With PBEsol, we obtain for the (100) surface of Si3Ge2Sn in Imm2 (4.0 Å film, hydrogen-capped) an E_surf with the bulk solid and H2 molecules as reference states of 0.243 J/m². With PET-OMat-S (machine-learned potential), we obtain for the (10-10) surface plane of hexagonal SnGe in P63mc, #186 (7.5 Å film, hydrogen-capped) an E_surf with the bulk solid and H2 molecules as reference states of 0.302 J/m². With PBE, we obtain for the (11-20) surface of hexagonal diamond Si in P63/mmc (3.8 Å film, hydrogen-capped) (remark: doubtful: it includes the strain energy of another functional's geometry) an E_surf with the bulk solid and H2 molecules as reference states of 0.149 J/m². Calculations on the (110) surface plane of cubic carbon (C) in Fd-3m, #227 (6.3 Å film, hydrogen-capped) with PET-MAD-S 1.6 (machine-learned potential) yield an E_surf with the bulk solid and H2 molecules as reference states of -0.713 J/m². With PBEsol, we obtain for the (11-20) surface plane of trigonal Sn2GeSi in P3m1, #156 (4.2 Å film, hydrogen-capped) an E_surf with the bulk solid and H2 molecules as reference states of 0.215 J/m². Calculations on the (10-10) surface of 4H-Ge in P63/mmc (6.9 Å film, hydrogen-capped) with PBEsol yield an E_surf with the bulk solid and H2 molecules as reference states of 0.306 J/m². With PBEsol, we obtain for the (010) surface plane of orthorhombic GeSi3 in Pmc21, #26 (13.4 Å film, hydrogen-capped) an E_surf with the bulk solid and H2 molecules as reference states of 0.234 J/m². With optB88-vdW, we obtain for the (110) surface plane of 3C-silicon carbide in F-43m, #216 (6.2 Å film, hydrogen-capped) an E_surf with the bulk solid and H2 molecules as reference states of 0.014 J/m².